DFT results

β-Si3N4 (space group P6_3/m), (C_Si + H_i) complex, charge -1, Cs symmetry, local vibrational mode: the 2nd highest of 4 found about its light atoms, a bend or wag of H across its bond to C
functional: r²SCAN
remark: the defect has a further local mode, which wasn't calculated
harmonic vibrational frequency shift on substituting ¹³C for the defect's ¹²C: -1.8 cm⁻¹
isotopic shift in harmonic frequency on replacing ¹⁴N with ¹⁵N at a site 1.48 Å from the defect's C: -1.3 cm⁻¹